Within HSE06 on r2SCAN+rVV10 geometries, a t-Hf0.5Zr0.5O2 (101) slab in vacuum (P42/nmc, 3 cation layers) (Miller indices referred to a 3.6 × 3.6 × 5.2 Å cell, alternating Hf and Zr planes, 4 O each replaced by 2 F per surface per 45 Å² cell) (remark: this method missed its lab check; it may have no barrier to the lower form; only metastable; the k-mesh can miss a band edge) is found to have an ionisation potential from the bulk valence band maximum at the higher-vacuum-level face of 11.37 eV and a bulk-referenced ionization potential on the side with the lower vacuum level of 11.30 eV.
Within LAK ΔSCF on r2SCAN geometries, an O atom (neighbours In at 2.08 Å (which has 4 O), In at 2.20 Å (5 O), In at 2.23 Å (5 O), In at 2.23 Å (6 O); 2.69 Å from the defect) at an O vacancy holding one H (charge +1; as H on metal; the missing O was bonded to 2 In and 2 Zn; nearest metals Zn at 1.9 Å, In at 2.2 Å, In at 2.3 Å, Zn at 2.7 Å and In at 3.8 Å) in amorphous oxide of In and Zn in the atomic ratio 5:1 (remark: not checked against measurements; a learned potential made the glass; without the cell's charged background, about 0.2 eV higher per unit of positive charge) is found to have an O 1s core-level shift (CLS) from the mean O binding energy in the pristine film of 0.18 eV.